DD-RSH-CAM with spin-orbit coupling gives the yttrium zinc phosphide YZn$_{3}$P$_{3}$ (P6$_{3}$/mmc) a computed band gap of 0.73 eV.
HSE predicts that calcium strontium orthosilicate (Pnma) has a computed least direct gap of 5.83 eV.
r²SCAN+rVV10 predicts that LaRuAl4Ge2 (P4/mmm) has a net magnetic moment of 0.00 μB/atom.
r²SCAN+rVV10 predicts that YScAl (Cmcm) has a volume of 23.8 Å³/atom.
r²SCAN predicts that a (1 0 0) slab of Nb$_{5}$Ru intermetallic (Cmmm) has a surface energy of 2.41 J/m2.
r²SCAN predicts that a (1 1 0) slab of sinoite (disilicon dinitride oxide) has a semilocal electron affinity of 1.50 eV and a semilocal ionisation energy of 7.08 eV.
r²SCAN+U gives KMo(PO4)2 (C2/m) a computed band gap of 1.07 eV.
r²SCAN gives NbAuAl$_{2}$ intermetallic (P4/mmm) a formation energy of -0.46 eV/atom.
r²SCAN gives the lanthanum neodymium gallium oxide LaNd$_{3}$Ga$_{4}$O$_{12}$ (Pm) a bulk modulus of 184 GPa.
r²SCAN, for its lowest face gives Zr$_{4}$CN$_{3}$ (Cmmm) a surface energy of 1.62 J/m² and a work function of 2.34 eV.
r²SCAN+U predicts that YCoB$_{5}$O$_{10}$ (P2$_{1}$/c) has a formation energy of -2.77 eV/atom.
r²SCAN+rVV10 gives the scandium antimonide Sc$_{3}$Sb$_{2}$ (P4/nmm) (wavelength: 633, thickness: 10) a least plasma energy over polarisations of 1.40 eV, a ratio of the second-greatest to the greatest of the three principal plasma energies of 1, a reflectance at 633 nm of 38 %, a plasmonic quality −ε1/ε2 at 633 nm of 0.00, a lightness L* of 68 and a redness a* of 1.
r²SCAN gives the calcium molybdenum oxide Ca$_{2}$MoO$_{5}$ (C2) a density of 3.54 g/cm³, an energy above competing phases of 71 meV/atom and a cohesive energy of 5.80 eV/atom.
r²SCAN+rVV10 predicts that the rubidium erbium copper selenide RbEr$_{2}$Cu$_{3}$Se$_{5}$ (Cmcm) (remark: 4f levels left out) has a computed band gap of 1.37 eV.
r²SCAN predicts that the rubidium tin oxide Rb$_{2}$Sn$_{3}$O$_{7}$ (Pnma) has a volume of 14.8 Å³/atom.
r²SCAN gives LiZrCu$_{4}$ intermetallic (F$\bar{4}$3m) (remark: −0.90 eV on another face) an adsorption energy of H by r2SCAN of -0.69 eV.